## BeAcGeH [#156], neutral Ge on the Be site (Ge_Be), 36-atom cell
hybrid DFT (HSE06) results
theoretical gap between the highest occupied and lowest unoccupied levels: 0.026 eV

## In6AsSb5 [#1], Ga substituting for In (Ga_In) (site 3 of 6), 1 in 18
DFT (LDA) results
theoretical gap between the highest occupied and lowest unoccupied levels: 0.000 eV

## Fr2PtH2 [I4/mmm], Co substituting for Pt, 1 in 5
hybrid DFT (HSE06) results
theoretical gap between the highest occupied and lowest unoccupied levels: 0.000 eV
total spin moment ms of the cell: 1 μB
highest spin moment of any atom: 1.416 μB

## FeOBr [#13], neutral Br vacancy (V_Br), 24-atom cell
HSE12 results
theoretical gap between the highest occupied and lowest unoccupied levels: 1.773 eV
total spin moment ms of the cell: 1 μB
highest spin moment of any atom: 4.069 μB